HISS run on orthorhombic Cs2SnBrI3(100) slab (Immm, no. 71), slab thickness = 8.6 Å finished: computed Eg = 2.03 eV
HSE06 run on monoclinic Sc3Sb2Te(010) slab (C2/m, no. 12), slab thickness = 12.3 Å (remark: doubtful) finished: electron work function = 3.91 eV
r2SCAN+SOC run on trigonal HfZrTaS6 (P312, no. 149), free-standing 2D crystal, 1-layer finished: DOS near EF (about ±0.2 eV) = 0.417 states/eV per atom
r2SCAN+SOC run on Zr2Ag3 (I4/mmm) (remark: doubtful: it includes the strain energy of another functional's geometry) finished: formation energy from the elements = -0.07 eV/atom
r2SCAN+SOC run on Sc6IrSb2 (P31m), neutral Sb-on-Sc antisite (11-fold site), 27-atom cell, from the pure elements (remark: doubtful: it includes the strain energy of another functional's geometry) finished: energy of formation = 0.72 eV
EAM (force field) run on W2Mo (I4/mmm), (101) surface, 11.9 Å film finished: surface energy per unit area = 2.93 J m-2
r2SCAN run on tetragonal Sr2Pt3NiAl4 (P-4m2, no. 115), neutral V_Al defect (site 1 of 3), 30-atom supercell, referenced to the pure elements finished: energy of formation = 2.08 eV
r2SCAN run on monoclinic PbCd5S3Te3 (Cm, no. 8), neutral Pb_Cd defect (site 4 of 5), simulation box of 36 atoms finished: average nearest-neighbor outward relaxation at the defect site = 0.185 angstrom, maximum host-atom displacement Δr_max = 0.434 angstrom